Calculated properties

Q: What does LDA on PBEsol geometries give for Ga randomly substituted for Si in CoSi2 (Fm-3m) (4% of Si sites, equivalent to 2.9 per 100 total lattice sites)?
A: The density of states at the Fermi level is 0.37 states/(eV atom).

Task: estimate the RPBE on rescaled r2SCAN geometries result for an unsupported 1.05-nm-thick nanosheet with (001) faces, made of Ni2Si (Pnma) (18 atomic planes, both surfaces ending in Ni 0.64 Å above the adjacent Si plane as cut).
Answer: density of states at the Fermi level 0.494 states/(eV atom)